We ran r2SCAN meta-GGA on YRuGe2 (P2_1/m, monoclinic) and found that its ρλ figure of merit along the worst transport axis is 40.5 ×10⁻¹⁶ Ω m².
When Y2AgC (R-3m) is calculated with r2SCAN meta-GGA, the L* (CIELAB colour) is 74, the CIELAB red-green coordinate a* is 1, the CIE 1976 b* coordinate is -3 and the chroma C* is 3.
We ran r2SCAN meta-GGA on B2 VRu and found that its logarithmic volume derivative of the magnetic moment is 3.19 and its B is 249 GPa.
We ran r2SCAN meta-GGA on Ba2Zn4Ga3Al (P-4m2, tetragonal) and found that its barium electric field gradient (Vzz) is 3.58 ×10²¹ V/m², its EFG asymmetry (Ba) is 0.30, its unsigned quadrupole coupling constant (QCC) of Ba is 20.4 MHz, its highest Ba NQR frequency is 10.4 MHz, its aluminum electric field gradient (Vzz) is -2.09 ×10²¹ V/m² and its EFG asymmetry (Al) is 0.00.
We ran r2SCAN meta-GGA on CaNbF6 (P-1, triclinic) and found that its net magnetic moment μ is 0.12 μB/atom.
We ran r2SCAN meta-GGA on FeRh5In4 (P4/mmm, tetragonal) and found that its DOS at the Fermi level is 0.35 per eV per atom.
We ran r2SCAN+rVV10 on C6H9ClCuN2O4 (P-1) and found that its shear modulus μ is 11.1 GPa, its elastic modulus is 28.5 GPa, its Poisson ratio is 0.29, its crystallographic density Dx is 2.11 g/cc, its B is 19.0 GPa and its Ranganathan–Ostoja-Starzewski anisotropy index is 6.8.
We ran HSE06 hybrid DFT on C14H30CuN8O2S2 (P-1, triclinic) and found that its calculated smallest direct band-gap energy Eg,dir is 3.70 eV.
We ran r2SCAN meta-GGA on NaLiCe2S4 (Imma, orthorhombic) and found that its formation enthalpy is -2.06 eV per atom.
When Sr2CrHfO6 (I4/m, tetragonal) is calculated with HSE06 hybrid DFT, the calculated smallest direct band-gap energy Eg,dir is 1.95 eV and the calculated electronic band gap Eg with SOC included is 1.93 eV.
When RbVF4 (C2/c, monoclinic) is calculated with r2SCAN+U, the minimum V–F interatomic distance is 1.89 angstrom and the minimum Rb–F interatomic distance is 2.84 angstrom.
When SrAcMo2O8 (I-4m2, tetragonal) is calculated with HSE06 hybrid DFT, the calculated smallest direct band-gap energy Eg,dir is 1.38 eV.